K2BiUO6 (space group P4/m)
functional: r2SCAN shifted to the HSE06 gap
n(E ⊥ c) at 589 nm: 2.33
n (E ∥ c, λ = 589 nm): 2.37

Cl$_8$KTl$_2$U (space group P2/m)
functional: r2SCAN+rVV10 shifted to the HSE06 gap
principal refractive index at 589 nm (9° from a): 1.90
b-axis refractive index at 589 nm: 2.02
RI at 589 nm (close to the ab-plane normal): 2.33